DFT results

- O-site N dopant in amorphous InGaZnO (In/Ga/Zn = 2/1/1), on a host O site, original nearest neighbours Ga (1.83 Å), Ga (1.88 Å) and In (2.12 Å): DD-PBE0 (remark: a learned potential made the glass; not checked against measurements, and a related check on crystals missed; one site in one model) reaction energy of filling the O vacancy (negative if favourable) (from ½N2, charge 0 when empty and -1 when filled, Fermi level at the conduction band minimum) -0.31 eV, reaction energy of filling the O vacancy (negative if favourable) (from ½N2, charge +2 when empty and -1 when filled, Fermi level at the conduction band minimum) -0.44 eV
- amorphous In-Ga-Zn oxide (In:Ga:Zn = 4:2:3), O atom (neighbours Zn at 1.89 Å (which has 4 O), Zn at 1.96 Å (4 O), In at 2.05 Å (4 O), In at 2.62 Å (6 O); 1.84 Å from the defect) at an O vacancy (charge +2; the missing O was bonded to 2 In, 1 Ga and 1 Zn; nearest metals Zn at 2.0 Å, In at 2.2 Å, Ga at 2.3 Å, In at 2.6 Å and Zn at 3.1 Å): LAK with a full core hole on r²SCAN geometries (remark: such values missed their lab check; a learned potential made the glass) shift of the onset of the O K-edge absorption (relative to the same atom without the defect) -0.24 eV, shift of the centroid of the O K-edge absorption (relative to the same atom without the defect) -0.54 eV
- SiO2 with an amorphous structure, reaction Si-O + NH3 → Si-NH2 + H-O of one molecule with one Si-O bond, in the product state after cleavage of one typical Si–O bond (length 1.63 Å, Si–O–Si angle 126°, Si center bound to 4 O, departing O to 2 Si): r²SCAN+rVV10 (remark: a learned potential made the glass) distance from the attacked Si to the leaving O 3.26 Å, distance from the attacked Si to the molecule's N 1.73 Å, distance from the molecule's N to the transferred H 1.57 Å, distance from the leaving O to the transferred H 1.01 Å
- amorphous 3:1:2 indium-gallium-zinc oxide, O atom (bonded to 3 In and 1 Zn; 2.81 Å from the defect) at an O vacancy holding one H (charge +1; as H on metal; the missing O was bonded to 4 In; nearest metals In at 2.1 Å, In at 2.3 Å, In at 2.3 Å, In at 2.5 Å and Ga at 3.5 Å): r2SCAN meta-GGA (remark: such values missed their lab check; a learned potential made the glass) quadrupole coupling C_Q of ¹⁷O 3.82 MHz, field-gradient asymmetry η 0.51
- beta-Si3N4 (#176), Ta interstitial (Ta_i), charge +3, spin 1, about S6 symmetry, nucleus: Si with 4 N at 1.69 to 1.78 Å, 2.86 Å from the atom with the most spin, mean of 6 alike: PBEsol on HSE06 geometries net spin on the atom (in its Voronoi cell) 0.021 electrons
- tetragonal (P42/nmc) Hf0.5Zr0.5O2 with Ga on 6.25% of the cation sites and compensating vacancies on 1.56% of the O sites, clamped to the polar phase's (001) plane at +1% biaxial strain, in its own lowest orientation, one quasi-random Hf15Zr15Ga2O63 cell: DFT-LDA (remark: not checked against measurements; the tetragonal cell is distorted, and is tetragonal only on average) mean optical permittivity 5.24
- GaAs (#216), As on Ga's site at the As core of the 90° Shockley partial, Burgers vector 1/6⟨112⟩, line along ⟨110⟩, glide plane (111), core structure: glide set, with the double-period reconstruction, one defect per 16.0 Å of line: HSE06 on r²SCAN geometries (remark: the same calculation in r2SCAN missed its lab check in Si; includes the potential of a charged line, which depends on the cell) binding energy to the dislocation (positive if they attract, Fermi level at mid-gap, charge -2 at the core and +1 in the bulk) 1.16 eV
- ionizing electron–AuCl(CO) collision producing AuCl + CO⁺ + 2e in the gas phase: CCSD(T)//ωB97X-D3(BJ) (remark: not checked against measurements) thermochemical threshold energy at 0 K 16.27 eV
- alpha-Al2O3 (R-3c), Ge on Al's site next to interstitial H, charge +1, spin 1/2, about C1 symmetry, nucleus: O with 3 Al at 1.85 to 1.96 Å and 1 Ge at 2.14 Å, 2.14 Å from the atom with the most spin: DD-PBE0 on HSE06 geometries (remark: this charge is never the stable one) isotropic ¹⁷O hyperfine coupling a -71.6 MHz, axial ¹⁷O hyperfine coupling b (A∥ = a + 2b) -14.1 MHz, quadrupole coupling eQVzz/h of ¹⁷O 2.35 MHz, net spin on the atom (in its Voronoi cell) 0.084 electrons
- a-InGaZnO4 cooled at a rate of 270 × 10¹² K/s, O atom (bonded to 1 In, 2 Ga and 1 Zn at 1.81 to 2.35 Å), quenched, defect-free, sample ID 7: r²SCAN with semicore states (remark: such values missed their lab check; a learned potential made the glass) quadrupole coupling C_Q of ¹⁷O 2.29 MHz
- clean RuAl(110), surface Ru atom (bonded to H, 6 Al and 4 Ru; level with the adsorbate-free surface's top heavy atom) beside reacted HCl (split into Cl (on Al and Ru) and H (on Ru)), 1.00 nm⁻² coverage: r²SCAN ΔSCF on r²SCAN+rVV10 geometries (remark: its lab check passed, but had no case like this; its calibration, in a metal, may not carry over; other products may be lower) core-level Ru 3d5/2 binding energy (from the Fermi level, calibrated to one measured line) 278.60 eV
- Y-substituted wurtzite Al0.67Sc0.33N (2.08% cation-site substitution), 0 GPa, Al31Sc16YN48 quasirandom supercell, single configuration: r2SCAN meta-GGA (remark: the same calculation in HSE06 missed its lab check) theoretical band gap (counting any defect levels) 3.76 eV